Simulation summary

formula	system	method	d_min(Zr–Se), q = +1 [Å]	Δr(Zr) from the lattice site, q = +1 [Å]
rhombohedral bismuth(III) selenide	substitutional Zr impurity at the Bi site	r²SCAN+rVV10	2.69	0.15